First-principles data

We ran r2SCAN on Co2 K2 O5 (space group Cmcm) and found that its volume is 18.9 Å³/atom.
We ran r2SCAN+rVV10 on In1 O5 Ru1 Sr1 (space group C2/c) and found that its volume is 14.5 Å³/atom.